First-principles data

compound & system & theory & remark & IR band intensity per simulation cell (sum over both field directions parallel to the surface) [km/mol] \\
\hline
(101) surface of α-cristobalite SiO$_2$ with 4.9 Q³ silanols/nm² & band of the O-H stretch of weakly hydrogen-bonded OH bonded to Si (the higher in wavenumber of 2 such; one mode per cell) at the reacting site before the step O-HfI3* + H2S → O-HfI2(SH)* + HI (earlier: HfI4 binds at O-H and loses I as HI), 1.6 nm² cell & DFT (PBEsol) & not checked against measurements; rough, from few k-points & 450 \\